Task: estimate the DFT (PBEsol) result for Cd2SSe (P-4m2) (+3.6% shear strain between [100] and [001]).
Answer: minimum optical phonon frequency ω$_{min}$ at the Γ point (imaginary modes negative) 46.66 cm⁻¹

Q: What does DFT (PBE) give for Li$_{2}$HCl (P4/mbm)?
A: The minimum optical phonon frequency ω$_{min}$ at the Γ point (imaginary modes negative) is -236.7 cm⁻¹ and the mean high-frequency relative permittivity is 3.265.

Task: estimate the PBE+D3(BJ) result for Sn$_{3}$S$_{2}$Se$_{4}$ (R3) (at 1 GPa).
Answer: minimum optical phonon frequency ω$_{min}$ at the Γ point (imaginary modes negative) 60.42 cm⁻¹

Q: What does PET-OMat-S (machine-learned potential) give for Te$_{2}$MoO$_{9}$ (P$\bar{3}$m1)?
A: The minimum optical phonon frequency ω$_{min}$ at the Γ point (imaginary modes negative) is -139.2 cm⁻¹.

Q: What does DFT (r2SCAN) give for a sheet of Hf2S3Se?
A: The minimum optical phonon frequency ω$_{min}$ at the Γ point (imaginary modes negative) is 55.51 cm⁻¹.

Q: What does PET-OMAD-S (machine-learned potential) give for In$_{6}$P$_{5}$As (Pm)?
A: The minimum optical phonon frequency ω$_{min}$ at the Γ point (imaginary modes negative) is 45.31 cm⁻¹.

Task: estimate the Stillinger-Weber (force field) result for Cd4SSeTe2 (R3m).
Answer: minimum optical phonon frequency ω$_{min}$ at the Γ point (imaginary modes negative) 41.77 cm⁻¹

Task: estimate the PET-MAD-S 1.6 (machine-learned potential) result for Y$_{2}$Sc$_{3}$N$_{5}$ (Immm).
Answer: minimum optical phonon frequency ω$_{min}$ at the Γ point (imaginary modes negative) 140.0 cm⁻¹

Q: What does DFT (PBE) give for Ga5Sb4Bi (I-4m2)?
A: The minimum optical phonon frequency ω$_{min}$ at the Γ point (imaginary modes negative) is 34.65 cm⁻¹.

Task: estimate the DFT-LDA result for MgTiO$_{3}$ (I4/mcm).
Answer: minimum optical phonon frequency ω$_{min}$ at the Γ point (imaginary modes negative) -252.3 cm⁻¹

Task: estimate the SevenNet-0+D3(BJ) (machine-learned potential) result for CdBe$_{4}$Se$_{5}$ (I$\bar{4}$m2).
Answer: minimum optical phonon frequency ω$_{min}$ at the Γ point (imaginary modes negative) 39.39 cm⁻¹

Task: estimate the PET-OMat-S (machine-learned potential) result for a sheet of TaS2.
Answer: minimum optical phonon frequency ω$_{min}$ at the Γ point (imaginary modes negative) 197.0 cm⁻¹

Task: estimate the PBE+D3 result for LaAgGa3 (I-4m2).
Answer: minimum optical phonon frequency ω$_{min}$ at the Γ point (imaginary modes negative) 87.60 cm⁻¹

Q: What does PET-OMAD-S (machine-learned potential) give for hcp Cu (P63/mmc) (at 6 GPa)?
A: The minimum optical phonon frequency ω$_{min}$ at the Γ point (imaginary modes negative) is 110.4 cm⁻¹.

Task: estimate the DFT (PBEsol) result for Li2AgPb (F-43m).
Answer: minimum optical phonon frequency ω$_{min}$ at the Γ point (imaginary modes negative) 109.4 cm⁻¹

Q: What does DFT (PBEsol) give for Zr$_{3}$Si$_{3}$N$_{8}$ (R3)?
A: The minimum optical phonon frequency ω$_{min}$ at the Γ point (imaginary modes negative) is 111.8 cm⁻¹.